Calculated properties

- Mo$_{2}$PtAg [Pmm2]: SevenNet-0 (machine-learned potential) (remark: without LO-TO splitting) maximum zone-center phonon frequency (no LO-TO splitting) 181 1/cm
- Ti2Ag [I4/mmm], -1% uniaxial strain along [100]: r²SCAN (remark: without LO-TO splitting) maximum zone-center phonon frequency (no LO-TO splitting) 295 1/cm
- hexagonal Mn$_{3}$Ge [P6$_{3}$/mmc], -2.4% biaxial strain in the (11-20) plane: r²SCAN (remark: without LO-TO splitting) maximum zone-center phonon frequency (no LO-TO splitting) 289 1/cm
- Ga$_{4}$C$_{3}$ [R$\bar{3}$m]: r²SCAN (remark: without LO-TO splitting) maximum zone-center phonon frequency (no LO-TO splitting) 684 1/cm
- RbMg$_{4}$P$_{2}$As [P4/mmm], +1.2% uniaxial strain along [100]: PET-OMat-S+D3(BJ) (machine-learned potential) (remark: without LO-TO splitting) maximum zone-center phonon frequency (no LO-TO splitting) 360 1/cm
- Cs$_{2}$NaInH$_{6}$ [Fm$\bar{3}$m], at 4.5 GPa: r²SCAN (remark: without LO-TO splitting) maximum zone-center phonon frequency (no LO-TO splitting) 1469 1/cm
- CaZn$_{4}$O$_{5}$ [C2/m]: MACE-MPA-0 (machine-learned potential) (remark: without LO-TO splitting) maximum zone-center phonon frequency (no LO-TO splitting) 495 1/cm
- Ga$_{3}$AlAs$_{2}$Sb$_{2}$ [R3m]: SevenNet-0 (machine-learned potential) (remark: without LO-TO splitting) maximum zone-center phonon frequency (no LO-TO splitting) 323 1/cm